| formula | case | method | remark | shortest bond length Si-O [Å] | longest bond length Si-O [Å] | bond length Si-O (to the adsorbate) [Å] |
|---|---|---|---|---|---|---|
| dehydrated amorphous SiO2 with strained, exposed Si sites and 1.4 free OH/nm² | surface Si atom (bonded to 4 O, and to O of the adsorbate; 1.5 Å below the adsorbate-free surface's top heavy atom) beside intact adsorbed O3, coverage 0.69 per nm² | r2SCAN+rVV10 | one small patch, and a learned potential made the glass; the surface is metastable, as it has a lower form | 1.70 | 1.78 | 1.75 |